Formula  Space group  System  Functional  Remark  Formation energy [eV per atom]
Pt2STe3  C2/m  sheet, 1 layer  rVV10  -  -0.20
In7Ag  P-6m2  -  r2SCAN+SOC  doubtful: it includes the strain energy of another functional's geometry  0.06
Zn₄STe₃  I4̄2m  -  DFT-r2SCAN  -  -0.64
BaAu11Zn  C2/m  -  DFT-PBEsol  -  -0.23